DFT results

Compound; Space group; Case; Functional; Remark; V/N [Å³ per atom]
cubic SnTiF6; #225; -; r2SCAN meta-GGA; -; 19
tetragonal BaCrS2; #129; -; DFT (PBEsol); -; 23
LaLu5IrSe2; Amm2; -; r2SCAN+SOC; -; 24
D022 VAl3; -; -; TPSS; -; 14
tetragonal MnRh5Ag2; #139; -; MACE-MPA-0 (machine-learned potential); not the ground state; 15
cubic Sc6In2N; #225; (111) biaxial strain, ε = -1.5%; PET-OMat-S (machine-learned potential); -; 20
trigonal HfZrS2Se2; #156; -; r2SCAN+rVV10; -; 24
tetragonal CoTe; #129; -; rVV10; -; 22